DFT results

Within r2SCAN+D3(BJ), trigonal PtHfS4 in No. 164 is found to have a volume per atom of 20.5 Å^3/atom.